Formula, System, Theory, Remark, Result
W on Ga's site near the interface of amorphous Al2O3 on amorphous InGa3Zn2O8, 6.4 Å into the amorphous InGa3Zn2O8 from interface 1, TASK, one site in one model; shallow levels aren't counted; includes a wider rearrangement of the stack, "q(E_F = E_VBM), a-InGa3Zn2O8 3 e; thermodynamically stable charge state for E_F at the a-InGa3Zn2O8 CBM 2 e"
ZB indium phosphide, "P–P complex (P_In–P_In), charge +2, Cs symmetry, local vibrational mode: the 9th highest of 12 found about its light atoms, in a phonon gap", r2SCAN, "its lab check passed, but had no case like this; the defect has a further local mode, which wasn't calculated; further local modes may be missing; may depend on the cell's size and k-points", ν_harm 198 cm-1
"gallium zinc oxide (amorphous, 1 Ga per 5 Zn)", "O atom (bonded to 1 Ga and 3 Zn; 3.80 Å from the defect) at interstitial H (charge -1; as a hydroxyl; nearest metals Zn at 2.5 Å, Zn at 2.5 Å, Zn at 2.8 Å, Zn at 2.9 Å and Ga at 3.0 Å)", LAK on r²SCAN geometries, "such values missed their lab check; a learned potential made the glass; metals trap two of the electrons, and in HSE06 such forms are almost never as stable as charge +1; includes a lasting rearrangement of the glass", NQCC C_Q for ¹⁷O -2.68 MHz
product complex of the gas-phase silylation Ru(acac)2(CO)2 + SiH2Cl2 → Ru(SiHCl2)(acac)(CO)2 + Hacac, "singlet; Hacac: acetylacetone (enol), acac: acetylacetonate", r²SCAN-D4//ωB97X-D3(BJ), not checked against measurements, ΔH(298 K) relative to separated reactants -74.8 kJ/mol